DFT results

| Formula | System | Method | Remark | Energy of the proposed path's top relative to the gas-phase reactant [eV] |
|---|---|---|---|---|
| dissociation of adsorbed H2 into 2 H adatoms on Ru(0001) with C2H5 preadsorbed at 5.9 nm⁻² | surface cell area 1.02 nm² | optB88-vdW//rev-vdW-DF2 | the same calculation in rev-vdW-DF2 missed its lab check on clean surfaces' barriers; any barrier to entering the layer is left out; no saddle, as the path falls straight to the products | -0.05 |